formula & symmetry & system & theory & mean density of states in a window of roughly ±0.4 eV centred on E_F [states/eV per atom] \\
\hline
monoclinic InB3P2Sb2 & Pm & - & DFT (PBEsol) & 0.280 \\
cubic ordered Hf0.25Zr0.75N & Pm-3m & substitutional C impurity at the N site (C_N) (next to 6 Zr), 1 in 32 & LAK & 0.322 \\